Calculated properties

Within ωB97M-V/SMD//B3LYP-D4, the first transition state in the aqueous cleavage of the B-O bond of B(OH)2-OSi(OH)3 (a cluster model of borosilicate glass) by water (helped by H3PO4) (3 further explicit waters, etchant at 1 mol/L, associative path; at this point: B-O forms) is found to have a B-O Wiberg bond order (bond to the leaving group) of 0.88, a q_IAO(central B) of 0.92 e, a partial charge on the leaving oxygen from intrinsic atomic orbital analysis of -0.85 e and a Wiberg bond index of the forming B–O bond of 0.25.
aqueous-phase B(OH)2-OB(OH)2 (initial state, bond at the dash not yet attacked) was studied in ωB97M-V/SMD//B3LYP-D4, where its B-O Wiberg bond order (bond to the leaving group) equals 0.90, its q_IAO(central B) equals 1.00 e, its partial charge on the leaving oxygen from intrinsic atomic orbital analysis equals -0.74 e, its ε_HOMO equals -11.818 eV and its LUMO energy (may be a diffuse state) equals 0.534 eV.
Within ωB97M-V/SMD//B3LYP-D4, the second transition state in the aqueous cleavage of the B-O bond of B(OH)F-OSi(OH)3 (a cluster model of borosilicate glass) by water (3 further explicit waters, in pure water, associative path; at this point: H transfer) is found to have a B-O Wiberg bond order (bond to the leaving group) of 0.80, a q_IAO(central B) of 0.97 e and a partial charge on the leaving oxygen from intrinsic atomic orbital analysis of -0.91 e.
the second transition state in the aqueous cleavage of the B-O bond of B(OH)2-OH by H2O2 (keeping its O-O bond) (3 further explicit waters, etchant at 1 mol/L, associative path; at this point: H transfer) was studied in ωB97M-V/SMD//B3LYP-D4, where its B-O Wiberg bond order (bond to the leaving group) equals 0.67, its q_IAO(central B) equals 0.91 e and its partial charge on the leaving oxygen from intrinsic atomic orbital analysis equals -0.68 e.
the first transition state in the aqueous cleavage of the B-O bond of B(OH)2-OSi(OH)3 (a cluster model of borosilicate glass) by water (helped by ethylenediamine) (3 further explicit waters, etchant at 1 mol/L, associative path; at this point: B-O forms) was studied in ωB97M-V/SMD//B3LYP-D4, where its B-O Wiberg bond order (bond to the leaving group) equals 0.90, its q_IAO(central B) equals 0.91 e, its partial charge on the leaving oxygen from intrinsic atomic orbital analysis equals -0.89 e and its Wiberg bond index of the forming B–O bond equals 0.30.
Within ωB97M-V/SMD//B3LYP-D4, aqueous B(OH)2-OPO(OH)2 (before any attack on the bond shown by the dash) is found to have a B-O Wiberg bond order (bond to the leaving group) of 0.86, a q_IAO(central B) of 1.01 e, a partial charge on the leaving oxygen from intrinsic atomic orbital analysis of -0.83 e, an ε_HOMO of -11.485 eV and a LUMO energy (may be a diffuse state) of 0.544 eV.
Within ωB97M-V/SMD//B3LYP-D4, the first intermediate in the aqueous cleavage of the B-O bond of B(OH)F-OSi(OH)3 (a cluster model of borosilicate glass) by H3PO4 (3 further explicit waters, etchant at 1 mol/L, associative path; at this point: adduct) is found to have a B-O Wiberg bond order (bond to the leaving group) of 0.83, a q_IAO(central B) of 0.96 e and a partial charge on the leaving oxygen from intrinsic atomic orbital analysis of -0.90 e.
the first transition state in the aqueous cleavage of the B-O bond of B(OH)2-OSi(OH)3 (a cluster model of borosilicate glass) by H2O2 (keeping its O-O bond) (3 further explicit waters, etchant at 1 mol/L, associative path; at this point: B-O forms and H transfer) was studied in ωB97M-V/SMD//B3LYP-D4, where its B-O Wiberg bond order (bond to the leaving group) equals 0.81, its q_IAO(central B) equals 0.88 e, its partial charge on the leaving oxygen from intrinsic atomic orbital analysis equals -0.90 e and its Wiberg bond index of the forming B–O bond equals 0.53.
the first transition state in the aqueous cleavage of the B-O bond of BF2-OSi(OH)3 (a cluster model of borosilicate glass) by HF with H3O⁺ (3 further explicit waters, etchant at 1 mol/L, its parts already together, associative path; at this point: B-F forms and H transfer) was studied in ωB97M-V/SMD//B3LYP-D4, where its B-O Wiberg bond order (bond to the leaving group) equals 0.99, its q_IAO(central B) equals 1.12 e, its partial charge on the leaving oxygen from intrinsic atomic orbital analysis equals -0.88 e and its Wiberg bond index of the forming B–F bond equals 0.13.
the first intermediate in the aqueous cleavage of the B-O bond of BF2-OSi(OH)3 (a cluster model of borosilicate glass) by water (3 further explicit waters, in pure water, associative path; at this point: adduct) was studied in ωB97M-V/SMD//B3LYP-D4, where its B-O Wiberg bond order (bond to the leaving group) equals 0.82, its q_IAO(central B) equals 1.04 e and its partial charge on the leaving oxygen from intrinsic atomic orbital analysis equals -0.92 e.
Within ωB97M-V/SMD//B3LYP-D4, the first intermediate in the aqueous cleavage of the B-O bond of B(OH)2-OSi(OH)3 (a cluster model of borosilicate glass) by NH3 (3 further explicit waters, etchant at 1 mol/L, associative path; at this point: adduct) is found to have a B-O Wiberg bond order (bond to the leaving group) of 0.81, a q_IAO(central B) of 0.86 e, a partial charge on the leaving oxygen from intrinsic atomic orbital analysis of -0.91 e and a B-N WBO (newly formed bond) of 0.61.
the second transition state in the aqueous cleavage of the B-O bond of B(OH)2-OB(OH)2 (a cluster model of B2O3) by HF2⁻ (3 further explicit waters, etchant at 1 mol/L, associative path; at this point: B-O breaks and H transfer) was studied in ωB97M-V/SMD//B3LYP-D4, where its B-O Wiberg bond order (bond to the leaving group) equals 0.27, its q_IAO(central B) equals 1.00 e and its partial charge on the leaving oxygen from intrinsic atomic orbital analysis equals -0.71 e.
the first transition state in the aqueous cleavage of the B-O bond of B(OH)2-OSi(OH)3 (a cluster model of borosilicate glass) by HF with HCl (3 further explicit waters, etchant at 1 mol/L, its parts already together, associative path; at this point: B-F forms and H transfer) was studied in ωB97M-V/SMD//B3LYP-D4, where its B-O Wiberg bond order (bond to the leaving group) equals 0.88, its q_IAO(central B) equals 0.95 e, its partial charge on the leaving oxygen from intrinsic atomic orbital analysis equals -0.88 e and its Wiberg bond index of the forming B–F bond equals 0.30.
Within ωB97M-V/SMD//B3LYP-D4, the transition state in the aqueous cleavage of the B-O bond of [BF3-OH]⁻ by HF (3 further explicit waters, etchant at 1 mol/L, direct path with no adduct; at this point: B-F forms and B-O breaks) is found to have a B-O Wiberg bond order (bond to the leaving group) of 0.18, a q_IAO(central B) of 1.14 e, a partial charge on the leaving oxygen from intrinsic atomic orbital analysis of -0.72 e and a Wiberg bond index of the forming B–F bond of 0.12.
the intermediate in the aqueous cleavage of the B-O bond of B(OH)F-OSi(OH)3 (a cluster model of borosilicate glass) by HF2⁻ (3 further explicit waters, etchant at 1 mol/L, associative path; at this point: adduct) was studied in ωB97M-V/SMD//B3LYP-D4, where its B-O Wiberg bond order (bond to the leaving group) equals 0.80, its q_IAO(central B) equals 1.00 e and its partial charge on the leaving oxygen from intrinsic atomic orbital analysis equals -0.91 e.
Within ωB97M-V/SMD//B3LYP-D4, the second intermediate in the aqueous cleavage of the B-O bond of B(OH)2-OSi(OH)3 (a cluster model of borosilicate glass) by H2O2 (keeping its O-O bond) (3 further explicit waters, etchant at 1 mol/L, associative path; at this point: adduct) is found to have a B-O Wiberg bond order (bond to the leaving group) of 0.49, a q_IAO(central B) of 0.90 e and a partial charge on the leaving oxygen from intrinsic atomic orbital analysis of -0.79 e.